DFT results

Task: estimate the GW (G0W0 from r2SCAN) result for Ge4Se3Te in Pm (+0.8% uniaxial strain along [010]).
Answer: calculated direct gap Eg,dir 1.191 eV